| crystal | system | method | remark | energy barrier measured from the isolated adsorbed reactants [eV] |
|---|---|---|---|---|
| step from cyclo[C(CH(CH$_{2}$)$_{2}$)CHCC(CH$_{3}$)(O)CHCH]* and O* (initial state) to cyclo[C(CH(CH$_{2}$)$_{2}$)CCHC(CH$_{3}$)(O)CCH]* and OH* (final state) on the Ru(10$\bar{1}$5) facet | - | r2SCAN+rVV10//rev-vdW-DF2 | the same calculation in rev-vdW-DF2 missed its lab check | 1.48 |
| conversion of adsorbed CH$_{2}$CHCHCO and adsorbed oxygen into adsorbed CHCHCHCO and adsorbed OH on Rh(111) | - | r2SCAN+rVV10//rev-vdW-DF2 | the same calculation in rev-vdW-DF2 missed its lab check; the slab's lower magnetic state isn't used | 1.67 |
| conversion of adsorbed MoF$_{5}$ and adsorbed silicon into adsorbed MoF$_{4}$ and adsorbed SiF on Mo(110) | - | RPBE//rev-vdW-DF2 | - | 0.75 |
| reaction cod* + O* → cyclo[CCH2CH2CHCHCH2CH2CH]* + OH* on Ir(211) | cod: 1,5-cyclooctadiene | optB88-vdW//rev-vdW-DF2 | the same calculation in rev-vdW-DF2 missed its lab check | 1.62 |